Q: What does harmonic transition-state theory on rev-vdW-DF2 give for the reaction Ru(CH3NC(CH2)NCH3)(Me-amd)* → Ru(Me-amd)* + CH3NC(CH2)NCH3* on Ru(10-11) (Me-amd: N,N'-dimethylacetamidinate) (remark: this method missed its lab check on barriers; no saddle was found on the path)?
A: The log10 of the forward rate constant in s⁻¹ (200 °C) is -4.2, the log10 of the forward rate constant in s⁻¹ (300 °C) is -0.9, the log10 of the forward rate constant in s⁻¹ (400 °C) is 1.5 and the log10 of the backward rate constant in s⁻¹ (300 °C, per site at unit coverages) is 0.6.

Task: estimate the harmonic transition-state theory on optB88-vdW//rev-vdW-DF2 result for the reaction HCOOH* → HCOO* + H* on Mo(110) precovered with 8.9 Cl per nm² (1.12 nm² cell) (remark: the same calculation in rev-vdW-DF2 missed its lab check on clean surfaces' barriers; the layer rearranges into a higher form than its reference, and a lower one may exist).
Answer: log10 of the forward rate constant in s⁻¹ (200 °C) 6.0, log10 of the forward rate constant in s⁻¹ (300 °C) 6.8, log10 of the forward rate constant in s⁻¹ (400 °C) 7.4 and log10 of the backward rate constant in s⁻¹ (300 °C, per site at unit coverages) 6.8